Calculated properties

the reaction CH2CH* → C2H2* + H* on Al/Sc-terminated Al3Sc(111) | rev-vdW-DF2 (remark: not checked against measurements) | reaction energy (each species adsorbed separately): -0.28 eV
amorphous InGaZnO4 (cooled at 3 K/ps), O atom (bonded to 2 Ga and 2 Zn; 2.75 Å from the defect) at an O vacancy holding two H (charge 0; as two H on metals; the missing O was bonded to 2 In, 1 Ga and 1 Zn; nearest metals Ga at 1.7 Å, Zn at 2.0 Å, In at 2.2 Å, In at 2.6 Å and Zn at 3.3 Å) | LAK on r2SCAN geometries (remark: such values missed their lab check; a learned potential made the glass) | quadrupole coupling C_Q of ¹⁷O: 2.64 MHz
CH3NHCHCH2/CoSi(100) with mixed Co/Si termination | rev-vdW-DF2 | zero-point energy change on adsorption: 0.08 eV | net Bader charge on the adsorbate: -0.28 e | work function change on adsorption (one adsorbate per 1.17 nm²): -0.92 eV | highest harmonic wavenumber of the adsorbate: 3296 cm-1
Ge dangling bond (backed by three O) with P in place of the Ge near the interface of nitrided GeO2 on Ge(001), 5.1 Å into the a-GeO2 from interface 1 | HSE06 hybrid DFT (remark: one site in one model) | net spin moment (charge state +1): 1 μB | length of the P atom's shortest bond, to O (charge state +1): 1.52 Å | intrinsic atomic orbital (IAO) charge of the P atom (charge state +1): 1.77 e | largest Hirshfeld spin of one atom, on P (charge state +1): 0.59 μB
amorphous indium gallium oxide with an atomic In:Ga ratio of 1:5, O atom (bonded to 3 Ga; 3.17 Å from the defect) at an O vacancy holding one H (charge +1; as H on metal; the missing O was bonded to 1 In and 3 Ga; nearest metals Ga at 2.0 Å, In at 2.3 Å, Ga at 2.4 Å, Ga at 2.9 Å and In at 3.6 Å) | r2SCAN meta-GGA (remark: such values missed their lab check; a learned potential made the glass) | quadrupole coupling C_Q of ¹⁷O: 6.63 MHz | field-gradient asymmetry η: 0.52
a single Mo adatom on Ru(0001), with a quarter layer of O in hcp hollows (2×2), unreacted with the surface | DFT (PBEsol) (remark: the same calculation in r2SCAN+rVV10 missed its lab check; rests on an intact structure that is metastable against reacting with the surface) | binding energy against the free atom (positive if bound): 4.78 eV
Hf dopant on the Zr site at the 180° (010) domain wall in orthorhombic Pca2_1 ZrO2, tetragonal mode in antiphase across the wall, in-register polar layers (Pbca-like), 0 charge state, defect position (0, 0, 0) in nonpolar parent cell units, one defect every 54 Å² of wall | r2SCAN on r2SCAN+rVV10 geometries (remark: not checked against measurements) | binding energy to the wall (positive if they attract): 0.004 eV | size of its energy difference between the two domains: 0.000 eV
*PF3 → *PF2 + *F over Mo(110) | rev-vdW-DF2 (remark: not checked against measurements) | reaction energy (each species adsorbed separately): -1.04 eV
conversion of Ti(CH3C(CH2)CH3)I3* to TiI3* plus CH3C(CH2)CH3* on the Al3Ti(110) slab terminated by aluminum | r2SCAN+rVV10//rev-vdW-DF2 (remark: the same calculation in rev-vdW-DF2 missed its lab check; may include the slab's own magnetism; the saddle has no imaginary mode on a rigid slab) | activation barrier from the adsorbed reactant: 0.24 eV
Si2ON2 (Cmc21), Ca on Si's site, in the growth that favours it most, with chemical potentials relative to the elements of -3.19 eV for Ca and -1.6 eV for Si | r2SCAN with HSE06 band edges (remark: not converged with the cell's size; not checked against measurements) | formation energy with Fermi level at valence band top (charge -2): 11.87 eV | formation energy with Fermi level in mid gap: 5.26 eV
AlMeCl2 adsorbed on bare W(110), molecular adsorption, coverage 0.88 nm⁻² | rev-vdW-DF2 (remark: the same calculation in r2SCAN+rVV10 missed its lab check; counts from the monomer, though the vapour can be largely dimers; at best metastable, as a reacted form is lower in r2SCAN+rVV10) | adsorption energy (negative if bound): -2.39 eV
amorphous Ta2O5 layer between (001)-oriented TiN electrodes with an added O coverage of 5.2 nm⁻², interface number 2 | r2SCAN meta-GGA (remark: one small model of the interface; the same calculation in HSE06 failed its lab check on electron barriers) | hole barrier from the Fermi level to the oxide's VBM: 2.07 eV
rutile GeO2, Hf-for-Ge substitution, electrically neutral, 1x10^20 defects/cc | HSE06 (partly with r2SCAN force constants) + T-matrix and Boltzmann transport (remark: the same calculation in r2SCAN missed its lab check) | lattice thermal conductivity at 300 K (perpendicular to c): 31.0 W/(m K) | lattice thermal conductivity at 300 K (along c): 50.5 W/(m K)
Si(nPr)(OMe)3 adsorbed on Si0.5Ge0.5(100)-(2×1), with one H on each dimer atom, molecular adsorption, coverage 0.41 nm⁻² | r2SCAN+rVV10 (remark: one random arrangement of the alloy) | net Bader charge on the adsorbate: -0.03 e | vacuum level shift on adsorption: -0.24 eV
hydroxylated m-ZrO2(-111) with 4.5 bridging OH/nm², reaction MoCl5 → MoCl4* + Cl* at a full inhibitor layer of acetylacetone (enol) (bound by Hacac + OH* → C5H7O2* + H2O; 3.0 per nm²), less one molecule per cell,, 1.33 nm² supercell | HSE06-D3(BJ)//r2SCAN+rVV10 (remark: not checked against measurements; the reference layer relaxed to a lower form) | reaction energy (from the separated reactants to the adsorbed products): -2.53 eV
post-abstraction complex for TaBr5 + SiCl3 → TaBr4 + SiBrCl3 (gas phase), doublet spin state | r2SCAN-D4//ωB97X-D3(BJ) (remark: not checked against measurements; strong spin-orbit coupling is left out) | enthalpy at 298 K relative to the separated reactants: -60.8 kJ/mol
(211) surface of antipolar orthorhombic (Pbca) HfO2, long axis a, with water at a chemical potential of -1.5 eV from a free molecule's energy at 0 K, lowest termination found | r2SCAN+rVV10 (remark: not checked against measurements) | water coverage: 4.5 H2O per nm²
gas-phase dissociation TaMeCl → TaMe + Cl | r2SCAN-D4//ωB97X-D3(BJ) (remark: not checked against measurements; a ground state's spin is unsure) | bond dissociation energy at 0 K: 5.14 eV
HCl adsorbed on clean Si(100)-(2×2), primitive cell, buckled dimers, molecular adsorption, coverage 0.85 nm⁻² | rev-vdW-DF2//r2SCAN+rVV10 (remark: the same calculation in r2SCAN+rVV10 missed its lab check; at best metastable, as a reacted form is lower in r2SCAN+rVV10) | adsorption energy (negative if bound): -0.40 eV
exit-channel complex of the gas-phase HN(CH3)2 + Si(OCH3)(OSiH3)3 → Si(OH)(OSiH3)3 + N(CH3)3 reaction, singlet; second reactant: a molecular model of a methoxy group; surface modeled: silica | PBE0-D3(BJ)//ωB97X-D3(BJ) (remark: not checked against measurements) | enthalpy at 298 K relative to the separated reactants: -90.7 kJ/mol
low-cristobalite SiO2(101) carrying 4.9 single silanol (≡Si–OH) sites per nm², etch step (*O)3Sn(OH) + HF(g) + H2O(g) → (*O)3SnF + H2O(g) + H2O(g) (HF replacing OH, with H2O as the proton's relay; Sn in place of the reacting Si atom), 1.63 nm² surface cell | HSE06-D3(BJ)//r2SCAN+rVV10 with a CCSD(T) cluster correction (remark: r2SCAN+rVV10 missed its lab check on barriers; a barrierless path may exist; a higher saddle may lie on the way; the saddle covers only a later part of the step; the saddle covers only part of the step) | reverse barrier (from the adsorbed products): 0.13 eV
Si adatom on Pd2Si(10-11) (Fe2P-type, Pd-terminated), bulk-terminated, minimum-surface-energy termination | r2SCAN + transition-state theory with r2SCAN vibrations (remark: this method missed its lab check on pure metals' adatoms; the vibrations may not be converged with the k-points; the crystal distorts easily, so it may depend on the cell; may be far off, as the crystal is nearly unstable; the path runs obliquely to this direction) | log10 of the defect's own diffusion coefficient in cm²/s at 300 °C (along [010]): -8.3 | log10 of the surface mass-transport diffusivity δD in cm³/s at 100 °C (along [010], stoichiometric crystal): -30.8 | log10 of the surface mass-transport diffusivity δD in cm³/s at 300 °C (along [010], stoichiometric crystal): -23.7 | log10 of the surface mass-transport diffusivity δD in cm³/s at 400 °C (along [010], stoichiometric crystal): -21.8
cyclo[CCCH2CHCHCHCH2CH]* → cyclo[CCCH2CHCHCCH2CH]* + H* on Rh(111) | harmonic transition-state theory on rev-vdW-DF2 (remark: this method missed its lab check on barriers) | log10 of the forward rate constant in s⁻¹ (200 °C): 8.2 | log10 of the forward rate constant in s⁻¹ (300 °C): 9.0 | log10 of the forward rate constant in s⁻¹ (400 °C): 9.6 | log10 of the backward rate constant in s⁻¹ (300 °C, per site at unit coverages): 7.2
wurtzite-structure GaN containing 6.25 at.% magnesium and 2.08 at.% tungsten relative to total cations, fully relaxed, single Ga44Mg3WN48 SQS, single domain | r2SCAN+rVV10 (remark: this method missed its lab check) | piezoelectric constant d33: 3.2 pm/V | piezoelectric constant d31: -1.6 pm/V | piezoelectric constant d15: -3.2 pm/V | piezoelectric constant d33,f of a clamped film (along c): 2.38 pm/V